Simulation summary

With HSE06, we obtain for the H<sub>i</sub>–Al<sub>Si</sub> pair in hafnon (hafnium silicate) a transition level above valence band (+1/0) of 0.25 eV, a transition level below conduction band (+1/0) of 6.99 eV, a transition level above valence band (0/-2) of 5.29 eV and a transition level below conduction band (0/-2) of 1.95 eV.
Calculations on the Ba<sub>Cs</sub> defect in cesium tetrafluoroantimonate(III) (Pbam, no. 55) (4h position, fractional coordinates 0.14, 0.76, 0.5) with HSE06 yield a transition level above valence band (+1/-1) of 4.36 eV and a transition level below conduction band (+1/-1) of 1.48 eV.